1. anatase TiO₂:Zn,Sb (4 Zn and 8 Sb at Ti sites, 12-formula-unit cell), minimum-energy configuration among those examined, at zero applied stress: HSE06 on r2SCAN+rVV10 geometries (remark: the same calculation in r2SCAN+rVV10 missed its lab check; these methods wrongly put other TiO2 phases below rutile) energy with the rutile phase taken as zero 296.8 meV per formula unit
2. TiO₂ in the anatase structure with 1 Ti vacancy accompanying 4 Ti-site P per 16 formula units, minimum-energy configuration among those examined, at zero applied stress: LDA (remark: the same calculation in r2SCAN+rVV10 missed its lab check; the rutile cell can't hold a distortion that may lower it; these methods wrongly put other TiO2 phases below rutile) energy with the rutile phase taken as zero 20.1 meV per formula unit
3. anatase TiO₂ supercell of 16 formula units with 1 Ti replaced by Dy and 1 H added interstitially, minimum-energy configuration among those examined, at zero applied stress: r2SCAN+rVV10 (remark: this method missed its lab check; the rutile cell can't hold a distortion that may lower it; these methods wrongly put other TiO2 phases below rutile) energy with the rutile phase taken as zero 7.3 meV per formula unit
4. anatase TiO2 with 1 Y for Ti and 1 interstitial Li in 16 formula units, lowest arrangement found, stress-free: LDA (remark: the same calculation in r2SCAN+rVV10 missed its lab check; the rutile cell can't hold a distortion that may lower it; these methods wrongly put other TiO2 phases below rutile) energy with the rutile phase taken as zero -42.9 meV per formula unit
5. α-PbO₂-type TiO₂ with 3 V and 1 Li both substituting for Ti per 16 formula units, minimum-energy configuration among those examined, at zero applied stress: LDA (remark: the same calculation in r2SCAN+rVV10 missed its lab check; these methods wrongly put other TiO2 phases below rutile; the α-PbO2-type cell's phonons weren't tested) energy with the rutile phase taken as zero -23.2 meV per formula unit